Simulation summary

crystal  system  method  remark  energy of molecular adsorption, with negative values meaning bound [eV]
amorphous Si<sub>3</sub>N<sub>4</sub> with surface densities of 4.3 NH<sub>2</sub> and 4.3 NH per nm²  tricarbonyl(trimethylenemethane)ruthenium adsorbed on a full inhibitor layer of acetic acid (bound by AcOH + NH2* → C2H3O2* + NH3; 4.3 per nm²), 1.16 nm² cell  HSE06-D3(BJ)//r2SCAN+rVV10  not checked against measurements; one patch of a glass that a learned potential made; the slab has a lower form  -0.67
bare Ru(0001)  (cyclopentadienyl)tris(dimethylamido)hafnium adsorbed on a full inhibitor layer of 3-hexyne (bound by hexyne → C6H9* + ½ H2; 3.2 per nm²), 1.57 nm² cell  optB88-vdW//r2SCAN+rVV10  not checked against measurements  -1.04
a-Al<sub>2</sub>O<sub>3</sub> with a surface OH coverage of 7.2 per nm²  H2 adsorbed on a full inhibitor layer of acetic acid (bound by AcOH + OH* → C2H3O2* + H2O; 5.4 per nm²), 1.11 nm² cell  HSE06-D3(BJ)//r2SCAN+rVV10  r2SCAN+rVV10 missed its lab check on layers' densities and losses; one patch of a glass that a learned potential made; the reference surface relaxed to a lower form; the slab has a lower form  -0.10
a-SiO<sub>2</sub> with a surface OH coverage of 4.1 per nm²  tris(acetylacetonato)ruthenium adsorbed on a full inhibitor layer of bis(dimethylamino)dimethylsilane (bound by SiMe2(NMe2)2 + H* → SiC4H12N* + C2H7N; 2.1 per nm²), 1.45 nm² cell  optB88-vdW//r2SCAN+rVV10  not checked against measurements; crowded by its periodic images; one patch of a glass that a learned potential made; the slab has a lower form  -1.21
W (110), bare  (cyclopentadienyl)tris(dimethylamido)hafnium adsorbed on a full inhibitor layer of CF3COOH (bound by CF3COOH → C2OF3* + O* + ½ H2; 3.4 per nm²), less one molecule per cell,, 1.48 nm² cell  optB88-vdW//r2SCAN+rVV10  not checked against measurements  -1.55
O-covered TiN(111) (1 ML O in the sites the next N layer would occupy), 1/3 of the O carrying H  isopropoxodimethylaluminium adsorbed, 0.93 nm² cell  optB88-vdW//r2SCAN+rVV10  not checked against measurements  -0.81
Cu (111), bare  tetrakis(ethylmethylamido)hafnium adsorbed on a full inhibitor layer of acetylacetone (enol) (bound by Hacac → C5H7O2* + ½ H2; 2.7 per nm²), 1.48 nm² cell  r2SCAN+rVV10  not checked against measurements; the inhibitors move aside, over an unknown barrier  -1.17